Simulation summary

PBEsol+SOC gives a (0001)-oriented surface of NpBr3 in P63/m, no. 176 (t_film = 8.7 Å) a largest atomic spin magnetic moment of 3.633 μB and a largest orbital moment magnitude on any atom of 4.410 μB. DFT (LDA) predicts that neutral copper on the yttrium site in Cu3Ni2Y2 in C2/m, no. 12 (28-atom host supercell) has a density of states N(E) averaged over approximately EF ± 0.4 eV of 0.580 states/eV per atom. TM gives the (110) surface of MgS2 in Pa-3 (8.6 Å film) a calculated energy band gap of 2.08 eV. HSE12s predicts that Zn substituting for Al in MoRuAl in I4mm (1 in 9) has a density of states N(E) averaged over approximately EF ± 0.4 eV of 0.421 states/eV per atom. optPBE-vdW predicts that neutral titanium on the zinc site in ZnRh9Ti2 in P4/mmm, no. 123 (48-atom supercell, elemental reference states) (remark: doubtful: it includes the strain energy of another functional's geometry) has a defect formation enthalpy ΔHf of -2.05 eV. optPBE-vdW predicts that a (100)-oriented surface of Sn3IrLa in I4mm, no. 107 (t_film = 4.8 Å) (remark: doubtful: it includes the strain energy of another functional's geometry) has a surface energy of 0.75 J/m². WC predicts that Al5PSbAs3 in Cm has a reciprocal of the direction-averaged inverse hole effective mass of 0.330 m_e and a ΔE_mix vs. Imm2 Al5PAs4 and Imm2 Al5PSb4 of 12.62 meV per atom. DFT (r2SCAN) gives Nb3B2 in P4/mbm, no. 127 a density of states N(E) averaged over approximately EF ± 0.4 eV of 0.297 states/eV per atom. DFT-PBEsol predicts that an indium substitutional on tantalum (12-fold site) in Ta3B2 in P4/mbm, no. 127 (on 1 of 18 sublattice sites) has a density of states N(E) averaged over approximately EF ± 0.4 eV of 0.300 states/eV per atom. DFT-PBEsol gives a (11-20)-oriented surface of BiLuO2 in R-3m, no. 166 (t_film = 3.4 Å) an electron work function of 3.85 eV. MACE-MPA-0 (machine-learned potential) predicts that a neutral Sr vacancy in Sr2Pd4AuGa3 in P-4m2 (30-atom cell, from the pure elements) has a defect formation enthalpy ΔHf of 3.03 eV. DFT (r2SCAN) predicts that a neutral sodium vacancy in Ru2SrNaO6 in Pmc21, no. 26 (40-atom supercell, elemental reference states) has a defect formation enthalpy ΔHf of 3.69 eV. DFT (LDA) predicts that the (010) surface of Cd2STe in Pmc21 (15.0 Å film) has a conduction band minimum below the vacuum level of 4.75 eV. DFT (r2SCAN) gives a cadmium substitutional on scandium in Mn2Sc2O7 in Fd-3m, no. 227 (on 1 of 8 sublattice sites) a unit-cell edge length a of 9.607 angstrom, an avg. dopant–NN distance (8 neighbors) of 2.370 angstrom and a ΔV_atom/V_atom of 0.961 %. r²SCAN+rVV10 predicts that the (110) surface of ScCo in Pm-3m (6.5 Å film) has a surface energy of 2.08 J/m². r²SCAN+D3(BJ)-ATM gives a neutral calcium vacancy in ZnCaO2 in Pnma, no. 62 (32-atom host supercell) a net magnetic moment of the simulation cell (spin only) of 2 μB and a largest atomic spin magnetic moment of 0.178 μB. DFT (r2SCAN) gives the (110) surface of ZrRh5In4 in P4/mmm (6.9 Å film) a surface energy of 1.28 J/m². DFT (r2SCAN) predicts that In substituting for V (6-fold site) in V3B2 in P4/mbm (1 in 18) has a substitutional energy of 5.07 eV. PBEsol+DMFT gives CaCrNiP2 in F222 a largest paramagnetic-state d-shell local moment at long times of 0.581 μB, a largest equal-time local magnetic moment of any d shell of 2.031 μB and a quasiparticle mass enhancement of 1.406. r²SCAN+SOC gives a (001)-oriented surface of Nb4GeSe8 in F-43m, no. 216 (t_film = 15.6 Å) (remark: doubtful: it includes the strain energy of another functional's geometry) a surface energy of 0.25 J/m². DFT-PBEsol predicts that a (001)-oriented surface of TiZrN2 in I41/amd, no. 141 (t_film = 6.6 Å) has a surface energy of 1.51 J/m². EAM (force field) gives Cu5CoTi6 in C2/m, no. 12 a lowest zone-centre optic mode frequency (negative when imaginary) of 36.17 1/cm. r²SCAN+SOC gives Sn2NbHfS8 in Pm, no. 6 a density of states N(E) averaged over approximately EF ± 0.4 eV of 0.265 states/eV per atom. r²SCAN+SOC gives FeRuLaP2 in I-4m2, no. 119 a density of states N(E) averaged over approximately EF ± 0.4 eV of 0.563 states/eV per atom.